PBEsol predicts that Mg replacing Ti at the Si-terminated 3C-SiC(111)/C54 TiSi₂(001) coincidence interface (1 solute atom/0.59 nm², supercell matching 3:7 surface cells, rotation θ = 10.7°, ε(SiC) = 1.6%, 1%, with a < b < c) (remark: the same calculation in r2SCAN missed its lab check; an idealized interface, with no sites tried inside the SiC; includes a transfer of charge that parted faces wouldn't have) has a Rice-Wang strengthening energy per solute atom (positive = strengthening, negative = embrittling), solute remaining on the SiC surface of -1.13 eV.

RPBE+D4 predicts that Al at the coincidence interface of Mo(110) with two sheets of graphene (one solute atom per 1.12 nm², matched at 16:22 surface cells, rotated by 6.2°, graphene strained by -0.1% and -2.6%) (remark: the same calculation in r2SCAN missed its lab check; an idealized interface, with no sites tried inside the graphene; its dispersion energy is unsure; its electronic state is unsure) has a Δ(2γ_int) per solute atom in the Rice-Wang model, solute on the Mo fracture surface (negative = embrittling) of -0.27 eV.